Q: What does r²SCAN+SOC give for AuCl₆Cs₂Cu (space group No. 139)?
A: The formation enthalpy is -1.4 eV atom⁻¹.

Q: What does HISS give for Hg₂SiTe₄ (101) (space group No. 121) (11.1 Å film)?
A: The theoretical energy band gap is 2.1 eV.

Q: What does r²SCAN+D3(BJ) give for the (010) surface of Cs2PdBi2 (space group Cmcm) (22.7 Å film)?
A: The theoretical minimum direct band gap is 0.990 eV.

Q: What does r²SCAN give for a substitutional tantalum impurity at the platinum site in In₂Pt (space group No. 225) (1 in 8)?
A: The substitution energy is 4.2 eV.

Task: estimate the r²SCAN result for HfRu₃Zr₂ (space group No. 164).
Answer: length of lattice vector a 4.592 Å, c 11.26 Å, theoretical density 10.72 g/cm³, nearest-neighbor distance averaged over all atoms 2.807 Å and shortest interatomic distance 2.801 Å

Task: estimate the vdW-DF3-opt1 result for Ta7Ir (space group Pm-3).
Answer: D(E) averaged from about 0.4 eV below to about 0.4 eV above EF 0.900 states/eV per atom

Task: estimate the GGA-PBEsol result for CoCu₂Pt₂ (space group No. 160).
Answer: second-order elastic constant C13 142.7 GPa, second-order elastic constant C33 352.4 GPa, second-order elastic constant C44 68.04 GPa, maximum site-projected spin moment 1.789 μB, Poisson's ratio from the Hill-averaged bulk and shear moduli 0.323 and isotropic aggregate VP 4.832 km/s

Q: What does r²SCAN+rVV10 give for Ni₃Zn₂Zr (101̄0) (space group No. 164) (10.8 Å film)?
A: The D(E) averaged from about 0.2 eV below to about 0.2 eV above EF is 0.610 states/eV per atom.

Task: estimate the GGA-PBEsol result for As₂Ga₅P₂Sb (100) (space group No. 5) (13.4 Å film).
Answer: surface energy γ 1.0 J/m^2

Task: estimate the r²SCAN+SOC result for Au₂BiCu₂Sn₃ (112̄0) (space group No. 156) (10.7 Å film).
Answer: D(E) averaged from about 0.2 eV below to about 0.2 eV above EF 0.427 states/eV per atom

Task: estimate the AM05 result for a neutral cadmium-site vacancy in rhombohedral cadmium metastannate (40-atom cell).
Answer: net μ_spin per cell 2 μB and maximum site-projected spin moment 0.152 μB

Task: estimate the GGA-PBEsol result for BaSnZn (space group No. 194).
Answer: D(E) averaged from about 0.4 eV below to about 0.4 eV above EF 0.401 states/eV per atom